crystal	space group	theory	spin-splitting energy ΔE (VB) [meV]	spin-splitting parameter α of the valence band [eV Å]	conduction-band spin splitting [meV]	spin-splitting strength α in the conduction band [eV Å]
KCa(NH2)3	P21/c	r2SCAN with spin–orbit coupling	0.00	0.00	0.00	0.00